Formula & Symmetry & Case & Method & Remark & Result \\
\hline
cadmium-doped wurtzite ZnO (25% of cation sites) & - & (0001)-oriented film at 0% biaxial strain, single Zn₃₆Cd₁₂O₄₈ special quasirandom structure, lowest unconstrained polarization-switching path found for 48 formula units & r2SCAN+rVV10 & - & volume per cation site (at the transition state) 25.69 Å³; c/a ratio (at the transition state) 1.622; theoretical band gap (at the transition state) 0.8 eV \\
β-Si₃N₄(0001) surface with 6.0 OH/nm² and 6.0 NH/nm² & - & one impact of a neutral 25 eV Ar atom, perpendicular incidence, aimed 0.1 Å off the highest Si atom, path 0.96 Å from O (1.2 Å above the top) and 1.84 Å from H (1.1 Å above the top), substrate at 0 K & r2SCAN molecular dynamics & the total energy wasn't well conserved; one trajectory, not a mean & greatest recoil energy of any of the slab's Si atoms 2.24 eV; greatest recoil energy of any of the slab's N atoms 1.23 eV; greatest recoil energy of any of the slab's H atoms 1.41 eV; greatest recoil energy of any of the slab's O atoms 7.26 eV \\
amorphous Ga-Zn oxide (Ga:Zn = 1:2) & - & Zn atom (bonded to 4 O; 3.02 Å from the defect) at an O vacancy holding one H (charge +1; as H on metal; the missing O was bonded to 3 Ga; nearest metals Ga at 1.8 Å, Ga at 1.9 Å, Ga at 2.5 Å, Zn at 3.4 Å and Zn at 3.6 Å) & r²SCAN & not checked against measurements; a learned potential made the glass; includes a lasting rearrangement of the glass; without the cell's charged background, about 0.2 eV higher per unit of positive charge; with the core hole its sign may differ & initial-state Zn 1s binding-energy shift (relative to its element's mean in the defect-free film) -0.08 eV; initial-state Zn 1s binding-energy shift (relative to the same atom without the defect) -0.09 eV \\
monoclinic hafnium dioxide & P2₁/c & complex formed by a La atom occupying a Hf lattice site and Li in an interstitial position, charge +1, spin 1/2, about C1 symmetry, nucleus: Hf with 7 O at 2.01 to 2.21 Å, 2.21 Å from the atom with the most spin & r2SCAN on HSE06 geometries & the isotropic part lacks core polarization & isotropic ¹⁷⁷Hf hyperfine coupling a -10.1 MHz; axial ¹⁷⁷Hf hyperfine coupling b (A∥ = a + 2b) -0.40 MHz \\
Pt(CH₂CHCH₂)₂ adsorbed on Si-terminated PtSi(011) (axes b < a < c) with 17.7 Pt per nm² adsorbed beforehand & - & supercell area of 1.58 nm² & r2SCAN+rVV10//rev-vdW-DF2 & the same calculation in rev-vdW-DF2 missed its lab check on clean surfaces; the surface itself rearranges; it binds differently on the clean surface & change in adsorption energy from the clean surface (positive if weaker) 0.80 eV \\
HfSiO4 & I41/amd & F on O's site next to interstitial H, charge +1, spin 1/2, about C1 symmetry, nucleus: H with 2 O at 1.82 to 2.06 Å, 1 Si at 1.98 Å and 1 F at 2.01 Å, part of the defect and with the most spin & PBEsol on HSE06 geometries & this charge is never the stable one & isotropic ¹H hyperfine coupling a 1082 MHz; axial ¹H hyperfine coupling b (A∥ = a + 2b) 4.76 MHz; net spin on the atom (in its Voronoi cell) 0.580 electrons \\
bare rutile TiO2(110) & - & ordered monolayer of the carboxylic acid C5H10O2 (R-COOH → RCOO* + H*, R = butyl, H* on a surface anion) & BEEF-vdW on rev-vdW-DF2 geometries & not checked against measurements; sensitive to the slab's thickness; a small difference, which magnifies errors; at one density or more, protons moved, so the layer isn't quite the equation's product & reaction energy per added molecule (on going from 2.61 to 3.49 per nm², negative if favourable) -1.0 eV \\
the reaction (CH3)2NNH2* → N(CH3)2* + NH2* on Ru(0001) precovered with 4.9 C2H5 per nm² & - & 1.02 nm² cell & RPBE//rev-vdW-DF2 & the layer has a lower arrangement that the search missed; the barrier may be too high, as the path starts above the reactants' lowest state; the search may have missed a lower arrangement of the layer; the reactant is unbound in this method, so this means little & activation barrier from the adsorbed reactant 1.12 eV \\
gas-phase abstraction pathway from WF₆ + GeH₃ to WF₅ + GeH₃F & - & - & transition-state theory with Eckart tunneling on ωB97M-V//ωB97X-D3(BJ) & not checked against measurements; strong spin-orbit coupling is left out & log10 of the reaction probability per collision (100 °C, high-pressure limit) -4.5; log10 of the reaction probability per collision (200 °C, high-pressure limit) -4.0; log10 of the reaction probability per collision (300 °C, high-pressure limit) -3.8; log10 of the reaction probability per collision (400 °C, high-pressure limit) -3.5 \\
scission of surface-bound CHNC(CH₃)NC into surface-bound CH₃C(N)NC and CH on the Al/Ru termination of RuAl(110) & - & - & r2SCAN+rVV10//rev-vdW-DF2 & the same calculation in rev-vdW-DF2 missed its lab check; the slab's lower magnetic state isn't used & activation barrier from the adsorbed reactant 1.17 eV \\
clean, 2×1-reconstructed (001) face of silicon & - & band of the antisymmetric C-H stretch of CH3 bonded to Si (2 modes per cell) at the reacting site after the step SiH3CH3(g) → SiH2CH3* + H* (at neighbouring atoms of two dimers in one row (bare Ge and bare Ge)), 2.4 nm² surface cell & r2SCAN+rVV10 & not checked against measurements; the product may have lower forms & infrared intensity (per cell, field normal to the surface) 1.0 km/mol \\
indium(III) phosphide (InP) & - & In-vacancy-assisted migration of In-site Zr, path: the lowest for long-range travel, charge -2 & HSE & the same calculation in r2SCAN missed its lab check & migration volume (positive if pressure raises the barrier) 0.3 Å³; slope of the migration barrier with tensile biaxial strain in the (001) plane (minimum over orientations) -56 meV/%; slope of the migration barrier with tensile biaxial strain in the (001) plane (maximum over orientations) 73 meV/%; slope of the migration barrier with tensile strain under uniaxial stress along [110] (minimum over orientations) -34 meV/%; slope of the migration barrier with tensile strain under uniaxial stress along [110] (maximum over orientations) 58 meV/% \\
step Al(CH₃)ClI* → AlClI* + CH₃* on the θ phase of CuAl₂, (101) facet, Al/Cu-terminated & - & - & optB88-vdW//rev-vdW-DF2 & this method puts whole depositions too far uphill & reaction energy (each species adsorbed separately) 0.22 eV \\
luzonite Ga3AlAs4 & P-43m & H on As's site, an ordered alloy, in the growth that favours it most, with chemical potentials relative to the elements of -0.71 eV for H and -0.9 eV for As & r2SCAN with HSE06 band edges & not checked against measurements & formation energy with Fermi level at valence band top (charge +2) 1.96 eV; formation energy with Fermi level at valence band top (charge +1) 2.80 eV; formation energy with Fermi level at valence band top (charge 0) 3.21 eV; formation energy with Fermi level at valence band top (charge -1) 4.36 eV; formation energy with Fermi level at valence band top (charge -2) 5.50 eV; formation energy with Fermi level in mid gap 3.21 eV \\
amorphous multicomponent oxide with In, Ga and Zn cations in a mole ratio of 2:1:2 & - & O atom (bonded to 2 In and 1 Ga; 2.63 Å from the defect) at interstitial H (charge +1; as a hydroxyl; nearest metals Zn at 2.5 Å, Zn at 2.6 Å, In at 2.8 Å, In at 2.8 Å and In at 3.2 Å) & r²SCAN & such values missed their lab check; a learned potential made the glass; includes a lasting rearrangement of the glass & quadrupole coupling C_Q of ¹⁷O 5.90 MHz; field-gradient asymmetry η 0.29 \\
tantalum monocarbide (TaC) & Fm3̄m & Hf diffusion via vacancies, occupying the Ta lattice site, associated with a missing Ta atom & PBEsol on r2SCAN geometries & not checked against measurements & solute-vacancy binding energy (positive if they attract) -0.03 eV \\
reaction Rh(EtCp)(cod)* → Rh(cod)* + (EtCp)* on Rh(111) precovered with 10.2 H per nm² & - & 1.57 nm² cell, cod: 1,5-cyclooctadiene & RPBE//rev-vdW-DF2 & the path may rise further; only an estimate, as no saddle converged; the reactant is unbound in this method, so this means little & activation barrier from the adsorbed reactant 0.68 eV \\
reaction Mo(PhMe)2(g) + chd(g) → Mo(s) + cyclo[CH2CH2CH2CH2CHCH](g) + 7/3 C6H6(g) & - & chd: 1,3-cyclohexadiene & r2SCAN+rVV10//rev-vdW-DF2 & this method missed its lab check, putting depositions too far uphill & electronic reaction energy -1.61 eV; reaction free energy with each gas at 1 bar (200 °C) -2.46 eV; reaction free energy with each gas at 1 bar (300 °C) -2.63 eV; reaction free energy with each gas at 1 bar (400 °C) -2.80 eV \\
zinc(II) oxide (ZnO) & - & complex formed by a Cu atom occupying a Zn lattice site and a Mg atom occupying a Zn lattice site, charge 0, spin 1/2, about C1 symmetry, nucleus: Cu with 4 O at 1.89 to 2.04 Å, part of the defect and with the most spin & HSE & transition-metal guests' couplings missed their lab check; much of the isotropic part may be the PAW potential's error; the orbital term is left out, and may be large & isotropic ⁶³Cu hyperfine coupling a -219 MHz \\
a-GeO₂ & - & reaction Ge-O + NH3 → Ge-NH2 + H-O of one molecule with one Ge-O bond, one 1.76 Å bond taken as representative, with Ge–O = 1.76, 1.76, 1.76, 1.77 Å around the attacked Ge and the leaving O bonded to 2 Ge at 126° to the bond & r2SCAN+rVV10 & this method missed its lab check on reaction energies; a learned potential made the glass; other bonds change too; includes a lasting rearrangement of the glass & free energy of reaction (each gas at 1 bar, 25 °C) 0.41 eV; free energy of reaction (each gas at 1 bar, 400 °C) 1.03 eV; free energy of reaction (each gas at 1 bar, 900 °C) 1.82 eV \\
oxygen vacancy near the a-ZrO₂/a-SiO₂ interface & - & a-ZrO₂ side, 2.0 Å from interface 2, site with 3 Zr nearest neighbors & HSE & one site in one model; a metastable level; the glass itself may hold the carrier; not converged with the cell's size; this method missed its lab check; includes rebonding & vertical level above valence band of amorphous ZrO2 (charge 0 to +1) 3.28 eV; relaxation energy after the vertical transition (charge 0 to +1) 1.26 eV; mass-weighted displacement ΔQ between the charge states (+1/0) 6.0 amu^½ Å \\
unterminated 4H-SiC(112̄0) surface & - & C atom (bonded to H, N and C, and to C of the surface; one of 2 alike) of intact adsorbed pyridine, surface coverage 0.93 nm⁻² & PBEsol ΔSCF on r2SCAN+rVV10 geometries & not checked against measurements & core-level C 1s binding-energy shift (relative to C bonded to H, N and C in gaseous pyridine) -0.35 eV \\
single-layer WS₂ & - & one impact of a neutral 15 eV Ar atom, incidence angle 0° from the normal, aiming point displaced 0.1 Å from the centre of the widest gap between the outermost atoms, closest approach of the incident line 1.73 Å to one topmost S and 1.87 Å to another, substrate temperature 0 K, at the moment of largest force on the projectile & HSE06 on r2SCAN geometries & not checked against measurements; one trajectory, not a mean & potential energy (relative to the slab at rest and the projectile far away) 8.49 eV \\
amorphous In-Ga oxide (In:Ga = 2:1) & - & O atom (bonded to 3 In and 1 Ga; 3.20 Å from the defect) at interstitial H (charge +1; as a hydroxyl; nearest metals Ga at 2.4 Å, In at 2.6 Å, Ga at 2.8 Å, Ga at 2.9 Å and In at 3.0 Å) & LAK on r2SCAN geometries & such values missed their lab check; a learned potential made the glass & quadrupole coupling C_Q of ¹⁷O 3.10 MHz \\
bare Al(111) surface & - & O atom (bonded to 3 Al of the surface) of reacted CO2 (split into O (on Al) and CO (on Al)), surface coverage 0.91 nm⁻² & r2SCAN ΔSCF on r2SCAN+rVV10 geometries & not checked against measurements; other products may be lower & core-level O 1s binding-energy shift (relative to O bonded to C in gaseous CO2, after adding the adsorbate-free surface's work function) -6.48 eV; initial-state part of the O 1s shift (relative to O bonded to C in gaseous CO2, after adding the adsorbate-free surface's work function) -1.87 eV; final-state (screening) part of the O 1s shift (relative to O bonded to C in gaseous CO2, after adding the adsorbate-free surface's work function) -4.61 eV \\
bare tetragonal SrTiO3(001), TiO2-ended & - & ordered monolayer of the carboxylic acid C9H18O2 (R-COOH → RCOO* + H*, R = octyl, H* on a surface anion), grafting density 3.3 molecules/nm², 1 per simulation cell & BEEF-vdW on rev-vdW-DF2 geometries & this kind of calculation missed its lab check; such changes were mostly too negative & change in work function on coating (the step in the vacuum level, with no band bending) -0.90 eV \\
gas-phase insertion Al(CH3CH(CH3)O)(CH3)2 + SiHCl → Al(CH3CH(CH3)O)(SiHClCH3)(CH3) & - & - & r2SCAN-D4//ωB97X-D3(BJ) & - & reaction enthalpy at 298 K -207.0 kJ/mol \\
bixbyite indium sesquioxide & - & complex formed by H in an interstitial position and a native O interstitial, total magnetization (μB): 0 for q = +1, 1 for q = 0, metastable minimum for q = +1 & r²SCAN & one charge is never the lowest (negative U); from an extrapolated curve; such values missed their lab check & relaxation energy (charge +1, from the geometry of charge 0) 1.45 eV; relaxation energy (charge 0, from the geometry of charge +1) 3.20 eV \\
α-cristobalite-type SiO₂(101) with a surface NH₂ concentration of 4.9 × 10¹⁸ m⁻² & - & Sn atom (in C6H18N3Sn; bonded to 3 N, and to N of the surface) of the adsorbed product of the step N-H* + Sn(NMe2)4 → N-Sn(NMe2)3* + HNMe2, surface coverage 0.61 nm⁻² & HSE06 ΔSCF on r2SCAN+rVV10 geometries & not checked against measurements; one of several forms of this termination; the surface is metastable, as it has a lower form; the product may have lower forms & core-level Sn 3d5/2 binding-energy shift (relative to Sn bonded to 4 N in gaseous Sn(NMe2)4) -0.76 eV \\
product complex of the gas-phase protolysis Ta((CH3)3CN)(N(CH3)2)3 + CH3CH(CH3)OH → Ta(CH3CH(CH3)O)((CH3)3CN)(N(CH3)2)2 + HN(CH3)2 & - & singlet state & ωB97X-D3(BJ) & - & Ta-N distance (bond that the reaction breaks) 2.41 Å; Ta-N Mayer bond order (bond that the reaction breaks) 0.33; H-O distance (bond that the reaction breaks) 2.55 Å; H-O Mayer bond order (bond that the reaction breaks) 0.00; Ta-O distance (bond that the reaction forms) 1.98 Å; Ta-O Mayer bond order (bond that the reaction forms) 0.91 \\
the gas-phase abstraction MoH2(EtCp)2 + CH3 → MoH2(cyclo[C(CH2CH2)CHCHCHCH])(EtCp) + CH4 & - & - & transition-state theory with Eckart tunneling on PW6B95-D3(BJ)//ωB97X-D3(BJ) & not checked against measurements & log10 of the rate constant in cm³ molecule⁻¹ s⁻¹ (100 °C, high-pressure limit) -19.2; log10 of the rate constant in cm³ molecule⁻¹ s⁻¹ (200 °C, high-pressure limit) -18.2; log10 of the rate constant in cm³ molecule⁻¹ s⁻¹ (300 °C, high-pressure limit) -17.4; log10 of the rate constant in cm³ molecule⁻¹ s⁻¹ (400 °C, high-pressure limit) -16.8 \\
a-SiO₂ (1 OH per 6 Si, Si₃₆O₇₅H₆ supercell) & - & one NO molecule, most favorable site in one cell, center to nearest glass atom 3.14 Å before insertion, shortest contact after insertion 2.90 Å for N–O & r2SCAN on r2SCAN+rVV10 geometries & not checked against measurements; the glass is a bond-switching model; the search can miss sites where the gas takes an electron or reacts & solution energy (from the free gas, negative if bound) -0.15 eV \\